## thermal ALD cycle Ir(CH2CHCH2)3 / purge / HCOOH / purge for Ir on Ir(211), doses: 10 Pa for 2 s then 100 Pa for 10 s, with 5 s purges
a mean-field microkinetic model on optB88-vdW//rev-vdW-DF2 (worse than guessing on published processes) results
remark: this model missed its lab check; every site acts as a step edge in the model; the precursor already loosens a ligand as it lands; the model has no sink for the precursor's carbon, so any that stays limits growth; self-limited growth, with solid C favoured; not yet steady; growth that counts as self-limited may still rise with the dose
net per-cycle Ir growth at 100 °C: 8.2 atoms/nm²